DFT results

At the DFT (r2SCAN) level, an O atom (bonded to 1 In and 2 Ga; 3.81 Å from the defect) at interstitial H (charge -1; as a hydroxyl; nearest metals Ga at 2.3 Å, Ga at 2.8 Å, In at 3.3 Å, In at 3.3 Å and In at 3.6 Å) in amorphous InGaZnO₄ quenched at 270 K/ps (remark: such values missed their lab check; a learned potential made the glass; metals trap two of the electrons, and in HSE06 such forms are almost never as stable as charge +1) shows a quadrupole coupling C_Q of ¹⁷O of 5.36 MHz and a field-gradient asymmetry η of 0.63.
According to DLPNO-CCSD(T)/CBS//B3LYP-D4 plus ωB97M-V/SMD solvation, the aqueous cleavage of the Si-N bond of SiH(OH)2-NHSiH3 (a cluster model of silicon nitride) by HF (3 further explicit waters, etchant at 1 mol/L, an alternative to the lowest path found, associative path) (remark: this method missed its lab check; ωB97M-V's Si-N barriers are far below those from measured etch rates) has a Gibbs energy barrier at 25 °C (largest rise from the reactants or any minimum reached first) of 69.0 kJ/mol.
According to ωB97M-V//ωB97X-D3(BJ), gaseous Ir(iPr-amd) (name: (N,N'-diisopropylacetamidinato)iridium) has an electronic energy of the triplet relative to the singlet of 0.25 eV.
At the r²SCAN+rVV10//rev-vdW-DF2 level, RuCl₄ adsorbed on the Ru (0001) facet (remark: the same calculation in rev-vdW-DF2 missed its lab check on binding energies; may be bound too weakly, as this method favours another spin) shows a harmonic free energy of adsorption at 10 Pa (200 °C) of -5.30 eV, a harmonic free energy of adsorption at 10 Pa (300 °C) of -5.01 eV and a harmonic free energy of adsorption at 10 Pa (400 °C) of -4.73 eV.
At the r²SCAN with HSE06 band edges level, a potassium dopant on a silicon site in ordered Ge₀.₂₅Si₀.₇₅ [P4̄m2, no. 115] (an ordered alloy, on the 2g site with 2 Si + 2 Ge neighbours at a mean 2.38 Å) (remark: unreliable, as a larger cell changes the relaxation energy greatly; this method missed its lab check on levels) shows a relaxation energy (electron capture at charge +1) of 0.12 eV and a mean phonon energy (electron capture at charge +1) of 23 meV.
At the HSE06//r²SCAN+rVV10 level, restructured clean β-Ga₂O₃(010) after a surface uptake of 15.3 HF nm⁻² (1.37 nm² cell) (remark: a rebuilt layer, which a real surface needn't reach) shows a highest occupied level of the slab's upper half (relative to vacuum) of -9.00 eV and a lowest unoccupied level of the slab's upper half (relative to vacuum) of -3.23 eV.
At the scalar-relativistic r²SCAN level, the S–Ba pair (neutral atoms, isolated) (lowest electronic state found) shows a highest occupied orbital energy (0.6 Å apart) of -3.94 eV, a highest occupied orbital energy (0.7 Å apart) of -4.09 eV, a highest occupied orbital energy (0.8 Å apart) of -3.60 eV, a highest occupied orbital energy (0.9 Å apart) of -4.15 eV, a highest occupied orbital energy (1 Å apart) of -3.24 eV and a highest occupied orbital energy (1.1 Å apart) of -2.22 eV.
According to r²SCAN on HSE06 geometries, a carbon vacancy paired with a titanium dopant on a silicon site in 4H-SiC [P6₃mc, no. 186] (4H polytype, charge -1, spin 1/2, on the hexagonal site of C and the quasi-cubic site of Si, about Cs symmetry, nucleus: Si with 4 C at 1.85 to 1.89 Å, 3.12 Å from the atom with the most spin, mean of 2 alike) has a net spin on the atom (in its Voronoi cell) of 0.007 electrons.
According to harmonic transition-state theory on RPBE//rev-vdW-DF2, the reaction Ti(CH3)Cp2* → TiCp2* + CH3* on Al-terminated Al3Ti(110) (remark: only an estimate, as no saddle converged) has a log10 of the forward rate constant in s⁻¹ (200 °C) of 12.4, a log10 of the forward rate constant in s⁻¹ (300 °C) of 12.5 and a log10 of the forward rate constant in s⁻¹ (400 °C) of 12.5.
According to PBEsol ΔSCF on r²SCAN+rVV10 geometries, a surface Al atom (bonded to 3 N, and to Cl of the adsorbate; level with the adsorbate-free surface's top heavy atom; Al-N 1.84 to 1.91 Å, Al-adsorbate Cl 2.29 Å; one of 2 alike) beside intact adsorbed HfCl4 on AlN(101̄0) (clean surface) (coverage 1.08 per nm²) (remark: its lab check passed, but had no case like this) has a core-level Al 2p3/2 binding-energy shift (relative to the substrate's own line) of 1.16 eV.
At the ωB97X-D3(BJ) level, the gas-phase abstraction pathway from SiHCl₃ + CH₃ to SiHCl₂ + CH₃Cl shows a C-Cl distance (new bond in the second product) of 1.77 Å, a C-Cl Mayer bond order (new bond in the second product) of 0.97 and a Hirshfeld charge on the C in the second product of -0.08 e.
According to DFT-PBEsol, the band of the umbrella of CH3 bonded to O (2 modes per cell) at the reacting site after the step O-H* + SiPh(OMe)3 → O-SiPh(OMe)2* + MeOH on amorphous SiO2 with 4.1 OH per nm² (1.5 nm² cell) (remark: not checked against measurements; one small patch, and a learned potential made the glass; the product may have lower forms; rough, from few k-points) has an infrared intensity (per cell, summed over both in-plane directions) of 1.9 km/mol.
At the r²SCAN+rVV10 with HSE06 band edges level, a zinc dopant on a tungsten site in 2H-WSe₂ (with the pure elements as reservoirs) (remark: not checked against measurements) shows a formation energy with Fermi level in mid gap of 3.73 eV and a most stable charge with Fermi level in mid gap of -1 e.
According to RPBE, Mo (bcc) sigma-5 (210)[001] symmetric tilt boundary containing Cu (one solute atom per 0.89 nm²) (remark: the same calculation in r2SCAN missed its lab check) has a segregation energy from a substitutional site in bulk Mo (negative if bound) (most stable site) of -0.90 eV.
According to transition-state theory on PBE0-D3(BJ), the gas-phase reaction InMe2(NEtMe) → InHMe2 + MeN=CHMe (remark: not checked against measurements) has a log10 of the high-pressure rate constant in s⁻¹ (200 °C) of -1.6, a log10 of the high-pressure rate constant in s⁻¹ (300 °C) of 1.0 and a log10 of the high-pressure rate constant in s⁻¹ (400 °C) of 2.8.
At the r²SCAN on HSE06 geometries level, B on Si's site next to O on N's site in beta-Si3N4 [P63/m] (charge -1, spin 1/2, on the N site with 3 Si at a mean 1.74 Å, about C1 symmetry, nucleus: N with 3 Si at 1.71 to 1.74 Å, 2.86 Å from the atom with the most spin) (remark: this charge is never the stable one; in a test radical the isotropic part was over 25% off the all-electron value) shows an isotropic ¹⁴N hyperfine coupling a of 19.6 MHz and an axial ¹⁴N hyperfine coupling b (A∥ = a + 2b) of 1.13 MHz.
According to PBEsol + dilute-defect thermodynamics, AlZr [Cmcm, no. 63] (0.2 at.% excess Al) (remark: the same calculation in r2SCAN missed its lab check on diffusion in compounds; a lower path may exist) has an effective activation energy at 300 °C of diffusion by the divacancy, formation plus migration (along a) of 5.30 eV.
According to hybrid DFT (HSE06), oxygen vacancy with incorporated fluorine near the interface between amorphous HfO₂ and the amorphous InGaZnO₄ beneath it (0.8 Å into the amorphous InGaZnO4 from interface 1) (remark: one site in one model; a nearby site is lower; a lower state of another sort isn't counted; includes a wider rearrangement of the stack; a lower structure may be missing; not checked against measurements) has a binding energy (positive if bound) relative to interstitial F 5.0 Å into the amorphous InGaZnO4 (Fermi level at the VBM of amorphous InGaZnO4) of 0.54 eV, a binding energy (positive if bound) relative to interstitial F 5.0 Å into the amorphous InGaZnO4 (Fermi level at mid-gap of amorphous InGaZnO4) of 0.54 eV and a binding energy (positive if bound) relative to interstitial F 5.0 Å into the amorphous InGaZnO4 (Fermi level at the CBM of amorphous InGaZnO4) of 0.54 eV.
According to r²SCAN+rVV10, one Se atom on free-standing monolayer h-BN with a divacancy (remark: bonds of the sheet break open; only between two bound sites, not for getting free; leaving the opening costs more) has a zero-point correction to the barrier to pass through the sheet from where it lands of 0.00 eV.
At the rev-vdW-DF2//r²SCAN+rVV10 level, the reaction O-H* + SiMe3(NMe2) → O-SiMe3* + HNMe2 (first ligand exchange) on hydroxylated m-ZrO₂(001), OH_br density = 7.5 nm⁻² (br = bridging) (1.07 nm² cell) (remark: not checked against measurements) shows an adsorption energy before reaction (negative if bound) of -0.85 eV, a reaction energy (from the separated reactants to the separated products) of -0.94 eV, a reaction energy (from the separated reactants to the adsorbed products, before desorption) of -1.31 eV and a desorption energy of the gaseous product of 0.37 eV.
At the B3LYP-D4/C-PCM level, the second TS of NH₃-promoted hydrolytic Ga–As bond scission in aqueous Ga(OH)₂(H₂O)-AsH₂ (a molecular model of GaAs) (3 further explicit waters, etchant at 1 mol/L, hydrolysis; at this point: Ga-As breaks) shows a Ga-As distance (bond to the leaving group) of 3.101 Å and a magnitude of the imaginary frequency of 37 cm-1.
At the r²SCAN+rVV10//rev-vdW-DF2 level, the formation of adsorbed atomic Al and adsorbed N(CH₃)₃ from Al(N(CH₃)₃)* on Cu(111) (remark: this method puts whole depositions too far uphill) shows a reaction energy (each species adsorbed separately) of 0.43 eV.
At the rev-vdW-DF2 level, an adsorbed antimony cluster of 2 atoms on single-layer WS₂ (lowest form found, unreacted with the surface) (remark: the same calculation in r2SCAN+rVV10 missed its lab check; a cluster changed between flat and heaped in this method) shows a binding energy per atom against isolated adatoms (positive if bound) of 1.54 eV, an energy to detach one atom as an isolated adatom of 3.09 eV and a binding energy per atom against free atoms (positive if bound) of 1.83 eV.
At the DFT-PBEsol level, Ir₃La [R3̄m, no. 166] (r2SCAN structure) shows a product ρλ of resistivity and mean free path (constant mean free path, along a) of 16.3 ×10⁻¹⁶ Ω m², a product ρλ of resistivity and mean free path (constant mean free path, along c) of 16.4 ×10⁻¹⁶ Ω m² and a product ρλ of resistivity and mean free path (constant mean free path, from the conductivity's mean over directions) of 16.4 ×10⁻¹⁶ Ω m².